We ran HSE06 ΔSCF on r2SCAN geometries on an interstitial H atom adjacent to a C substitutional on N (H(i)–C(N)) in sinoite (disilicon dinitride oxide) (charge 0, atom: N with 3 Si at 1.73 to 1.74 Å, 2.7 Å from the defect) (remark: such values missed their lab check) and found that its core-level N 1s binding-energy shift (relative to the perfect crystal) is 0.15 eV.
When an N atom (in C4H12N2Sn; bonded to 2 C and Sn) of the adsorbed product of the step O-H* + O-Sn(NMe2)3* → (O)2Sn(NMe2)2* + HNMe2 (earlier: Sn(NMe2)4 binds at O-H and loses NMe2 as HNMe2) on amorphous SiO2 with 4.1 OH per nm² (coverage 0.69 per nm²) is calculated with HSE06 ΔSCF on r2SCAN+rVV10 geometries (remark: not checked against measurements; one small patch, and a learned potential made the glass; the surface is metastable, as it has a lower form; the product may have lower forms), the core-level N 1s binding-energy shift (relative to N bonded to 2 C and Sn in gaseous Sn(NMe2)4) is 0.96 eV.
When an N atom (bonded to N and O) of intact adsorbed N2O on clean RuAl(110) (1.00 nm⁻² coverage) is calculated with r2SCAN ΔSCF on r2SCAN+rVV10 geometries (remark: not checked against measurements; at best metastable, as a reacted form is lower), the core-level N 1s binding-energy shift (relative to N bonded to N and O in gaseous N2O, after adding the adsorbate-free surface's work function) is -8.65 eV, the initial-state part of the N 1s shift (relative to N bonded to N and O in gaseous N2O, after adding the adsorbate-free surface's work function) is -3.33 eV and the final-state (screening) part of the N 1s shift (relative to N bonded to N and O in gaseous N2O, after adding the adsorbate-free surface's work function) is -5.32 eV.
We ran PBEsol ΔSCF on r2SCAN geometries on the O vacancy adjacent to a N substitutional on O (V(O)–N(O)) in ZnO (zinc oxide) (charge +1, atom: N with 4 Zn at 1.86 to 1.93 Å, part of the defect) (remark: such values missed their lab check) and found that its core-level N 1s binding-energy shift (relative to N on O's site at charge -1) is 1.02 eV.
When an N atom (bonded to 2 C and Hf; one of 2 alike) of intact adsorbed Hf(NMe2)4 on OH-terminated amorphous HfO2 (6.7 OH nm⁻²) (0.84 nm⁻² coverage) is calculated with PBEsol ΔSCF on r2SCAN+rVV10 geometries (remark: not checked against measurements; one small patch, and a learned potential made the glass; at best metastable, as a reacted form is lower; a bond of the surface opens), the core-level N 1s binding-energy shift (relative to N bonded to 2 C and Hf in gaseous Hf(NMe2)4) is -0.79 eV.
We ran PBEsol ΔSCF on r2SCAN+rVV10 geometries on an N atom (in F4H3MoN2; bonded to 2 H and N; donating an H bond to F) of the adsorbed product of the step N-MoF5* + N2H4 → N-MoF4(NHNH2)* + HF (earlier: MoF6 binds at N-H and loses F as HF) on β-Si3N4(0001) with 6.0 NH2 and 6.0 NH per nm² (coverage 0.67 per nm²) (remark: not checked against measurements; the product may have lower forms) and found that its core-level N 1s binding-energy shift (relative to N bonded to 2 H and N in gaseous N2H4) is -2.38 eV.
We ran r2SCAN ΔSCF on r2SCAN+rVV10 geometries on an N atom (in C8H24N4Ta; bonded to 2 C and Ta, and to Si of the surface) of reacted Ta(NMe2)5 (split into C6H18N3Ta (on Si) and 2 × C2H6N (on Si)) on bare Si(100), with buckled dimers (p(2×2)) (coverage 0.85 per nm²) (remark: not checked against measurements; other products may be lower) and found that its core-level N 1s binding-energy shift (relative to N bonded to 2 C and Ta in gaseous Ta(NMe2)5, the mean over its unlike such atoms) is 1.24 eV, its initial-state part of the N 1s shift (relative to N bonded to 2 C and Ta in gaseous Ta(NMe2)5, the mean over its unlike such atoms) is 2.78 eV and its final-state (screening) part of the N 1s shift (relative to N bonded to 2 C and Ta in gaseous Ta(NMe2)5, the mean over its unlike such atoms) is -1.54 eV.
When an N atom (bonded to 2 C and Hf, and to Al of the surface; one of 2 alike) of intact adsorbed Hf(NMe2)4 on bare Al(111) surface (0.91 nm⁻² coverage) is calculated with r2SCAN ΔSCF on r2SCAN+rVV10 geometries (remark: not checked against measurements), the core-level N 1s binding-energy shift (relative to N bonded to 2 C and Hf in gaseous Hf(NMe2)4, after adding the adsorbate-free surface's work function) is -0.14 eV, the initial-state part of the N 1s shift (relative to N bonded to 2 C and Hf in gaseous Hf(NMe2)4, after adding the adsorbate-free surface's work function) is 1.80 eV and the final-state (screening) part of the N 1s shift (relative to N bonded to 2 C and Hf in gaseous Hf(NMe2)4, after adding the adsorbate-free surface's work function) is -1.94 eV.
We ran PBEsol ΔSCF on r2SCAN geometries on an interstitial O atom (O(i)) in AlN (aluminum nitride) (charge 0, atom: N with 1 O at 1.47 Å and 3 Al at 1.84 to 2.00 Å, 1.5 Å from the defect) (remark: such values missed their lab check) and found that its core-level N 1s binding-energy shift (relative to the perfect crystal) is 1.34 eV.
We ran r2SCAN ΔSCF on HSE06 geometries on an N atom (bonded to 4 Ga at 1.90 to 2.05 Å; 5.2 Å from the defect's centre; 0.8 Å into the GaN from the interface at the N face (000-1) of GaN) at an N vacancy (charge +1; 5.9 Å into the GaN from the interface at the N face (000-1) of GaN) in a stack of SiO2/GaN (polar faces) (remark: atoms' shifts narrowly missed their lab check; one small model of the interface) and found that its core-level N 1s binding-energy shift (relative to the same atom without the defect) is 0.32 eV.
We ran r2SCAN ΔSCF on r2SCAN+rVV10 geometries on an N atom (bonded to H and 2 C, and to Ru of the surface) of intact adsorbed imidazole on bare Ru(0001) surface (0.99 nm⁻² coverage) (remark: not checked against measurements) and found that its core-level N 1s binding-energy shift (relative to N bonded to H and 2 C in gaseous imidazole, after adding the adsorbate-free surface's work function) is -1.51 eV, its initial-state part of the N 1s shift (relative to N bonded to H and 2 C in gaseous imidazole, after adding the adsorbate-free surface's work function) is 1.67 eV and its final-state (screening) part of the N 1s shift (relative to N bonded to H and 2 C in gaseous imidazole, after adding the adsorbate-free surface's work function) is -3.18 eV.
When an N atom (in C8H25HfN4; bonded to 2 C and Hf, and to Ti of the surface) of reacted Hf(NMe2)4 (turned into C8H25HfN4 (with H from the slab, on O and Ti)) on hydroxylated anatase TiO2(001) at a terminal OH coverage of 4.7 nm⁻² (0.78 nm⁻² coverage) is calculated with PBEsol ΔSCF on r2SCAN+rVV10 geometries (remark: not checked against measurements; the real surface's full reconstruction is left out; other products may be lower), the core-level N 1s binding-energy shift (relative to N bonded to 2 C and Hf in gaseous Hf(NMe2)4) is 0.16 eV.
When a N-on-B antisite defect (N(B)) in cubic boron nitride (charge 0, atom: N with 3 N at 1.44 Å, part of the defect) is calculated with PBEsol ΔSCF on r2SCAN geometries (remark: such values missed their lab check), the core-level N 1s binding-energy shift (relative to the perfect crystal) is 2.46 eV.
We ran RPBE ΔSCF on r2SCAN+rVV10 geometries on an N atom (in C6H18N3Si; bonded to 2 C and Si, and to Al of the surface; one of 2 alike) of reacted SiH(NMe2)3 (split into C6H18N3Si (on Al and Ni) and H (on Ni)) on clean NiAl(110) (1.08 nm⁻² coverage) (remark: not checked against measurements; other products may be lower; the hole is probably overscreened in this small cell) and found that its core-level N 1s binding-energy shift (relative to N bonded to 2 C and Si in gaseous SiH(NMe2)3, after adding the adsorbate-free surface's work function) is 0.23 eV.
We ran r2SCAN ΔSCF on a N substitutional on O (N(O)) in sapphire (alumina) (charge +3, atom: N with 2 O at 1.49 to 1.51 Å and 3 Al at 2.09 to 2.27 Å, part of the defect) (remark: such values missed their lab check) and found that its core-level N 1s binding-energy shift (relative to N on O's site at charge -1) is 8.89 eV, its initial-state part of the N 1s shift (relative to N on O's site at charge -1) is 9.15 eV and its final-state (screening) part of the N 1s shift (relative to N on O's site at charge -1) is -0.26 eV.
We ran r2SCAN ΔSCF on r2SCAN+rVV10 geometries on an N atom (bonded to 2 C and Si, and to Si of the surface) of intact adsorbed SiH3(NiPr2) on bare (010) surface of NiSi (space group Pnma, b < a and b < c) (0.89 nm⁻² coverage) (remark: not checked against measurements; the thin slab distorts; the surface is metastable, as it has a lower form) and found that its core-level N 1s binding-energy shift (relative to N bonded to 2 C and Si in gaseous SiH3(NiPr2), after adding the adsorbate-free surface's work function) is 0.43 eV, its initial-state part of the N 1s shift (relative to N bonded to 2 C and Si in gaseous SiH3(NiPr2), after adding the adsorbate-free surface's work function) is 3.10 eV and its final-state (screening) part of the N 1s shift (relative to N bonded to 2 C and Si in gaseous SiH3(NiPr2), after adding the adsorbate-free surface's work function) is -2.67 eV.